Calculated properties

Formula & Space group & System & Method & Density of states within about 0.4 eV of the Fermi energy [states/eV per atom] \\
\hline
Zr$_{5}$C$_{4}$N & Immm, no. 71 & neutral point defect $\mathrm{N_{C}}$ (site 1 of 2), 30 atoms/cell & optB86b-vdW & 0.186 \\